* monoclinic Ru3AuAlB7 (Pm), +1% equibiaxial strain in (001): PBEsol electronic density of states near the Fermi level (within about 0.4 eV) 0.284 states/eV per atom, avg. in-plane stress (+ = tension) 3.307 GPa